First-principles data

HSE06 hybrid DFT run on a-InGaZnO4 containing one V_O (cooling rate = 3 K/ps), simulation cell of 168 atoms, sample ID 8, Fermi level at the conduction band bottom, energies vs. ½O2 (remark: a learned potential made the glass; not checked against measurements) finished: min. E_f over sites (charge state 0) = 2.59 eV